r2SCAN+rVV10 run on Zr₃GeO₈(101) covered by PtCoO₂(11-20) (remark: this method failed a lab check: work of separation) finished: separation work = 2.40 J/m²